r2SCAN+rVV10 gives InMe3 adsorbed on bare Cu(110) (coverage 0.93 per nm², reacted: split into InCH3 (on Cu) and 2 × CH3 (on Cu), 2 In-C bonds opened) a net Bader charge on the adsorbate's original atoms of -0.38 e and a work function change on adsorption of -0.30 eV.
r2SCAN+rVV10 predicts that H₂O₂ on the bare aluminum (111) surface (coverage 0.91 per nm², reacted: split into OH2 (on Al) and O (on Al), 1 O-O and 1 O-H bonds opened and 1 O-H bond formed) (remark: some Bader basins are ill defined) has a net Bader charge on the adsorbate's original atoms of -1.89 e.